* a-InGaZnO4 at a low density of 5.53 g/cm³, In atom (bonded to 5 O; 3.85 Å from the defect) at an O vacancy holding one H (charge +1; as H on metal; the missing O was bonded to 1 In and 2 Zn; nearest metals Zn at 1.5 Å, Zn at 1.6 Å, In at 2.5 Å, Ga at 2.9 Å and Zn at 3.4 Å): r²SCAN (remark: such values missed their lab check, which had only other elements; a learned potential made the glass) QCC C_Q for In-115 -198 MHz, quadrupolar asymmetry 0.68
* amorphous In-Ga-Zn-O (In:Ga:Zn = 4:1:1), In atom (neighbours O at 2.06, 2.25, 2.26, 2.27 and 2.29 Å; H at 1.83 Å; nearest metal Zn at 3.12 Å; 1.83 Å from the defect) at interstitial H (charge -1; as H on metal; nearest metals In at 1.8 Å, In at 2.0 Å, In at 2.9 Å, In at 3.0 Å and Ga at 3.0 Å): HSE06 on r²SCAN geometries (remark: such values missed their lab check, which had only other elements; a learned potential made the glass; usually not the lowest form at this charge) QCC C_Q for In-115 -348 MHz, quadrupolar asymmetry 0.26
* amorphous In-Ga-Zn oxide (In:Ga:Zn = 2:2:1), In atom (with a share of the trapped electrons; neighbours O at 2.15, 2.17, 2.19 and 2.30 Å; nearest metal In at 2.91 Å; 2.95 Å from the defect) at interstitial H (charge -1; as a hydroxyl; nearest metals Zn at 2.5 Å, Ga at 2.5 Å, In at 2.8 Å, Zn at 2.8 Å and In at 3.0 Å): LAK on r²SCAN geometries (remark: such values missed their lab check, which had only other elements; a learned potential made the glass; metals trap two of the electrons, and in HSE06 such forms are almost never as stable as charge +1) QCC C_Q for In-115 126 MHz, quadrupolar asymmetry 0.49
* amorphous In-Ga-Zn-O (In:Ga:Zn = 3:1:2), In atom (bonded to 6 O; 2.74 Å from the defect) at an O vacancy holding two H (charge +2; as one H on metal and a hydroxyl; the missing O was bonded to 2 In, 1 Ga and 1 Zn; nearest metals In at 2.0 Å, In at 2.2 Å, Ga at 2.2 Å, Zn at 2.9 Å and Ga at 3.4 Å): r²SCAN (remark: such values missed their lab check, which had only other elements; a learned potential made the glass) QCC C_Q for In-115 228 MHz, quadrupolar asymmetry 0.32
* amorphous In-Ga-Zn-O (In:Ga:Zn = 10:1:1), In atom (neighbours O at 2.04, 2.07, 2.10 and 2.31 Å; H at 1.89 Å; nearest metal In at 3.19 Å; 1.89 Å from the defect) at an O vacancy holding two H (charge 0; as two H on metals; the missing O was bonded to 2 In, 1 Ga and 1 Zn; nearest metals Ga at 2.2 Å, Zn at 2.2 Å, In at 2.2 Å, In at 2.3 Å and In at 3.6 Å): HSE06 on r²SCAN geometries (remark: such values missed their lab check, which had only other elements; a learned potential made the glass) QCC C_Q for In-115 219 MHz, quadrupolar asymmetry 0.62
* amorphous In-Ga-Zn-O (In:Ga:Zn = 3:1:1), In atom (bonded to 6 O; 3.90 Å from the defect) at interstitial H (charge +1; as a hydroxyl; nearest metals In at 2.5 Å, Ga at 2.6 Å, In at 2.7 Å, In at 2.7 Å and In at 2.8 Å): LAK on r²SCAN geometries (remark: such values missed their lab check, which had only other elements; a learned potential made the glass) QCC C_Q for In-115 180 MHz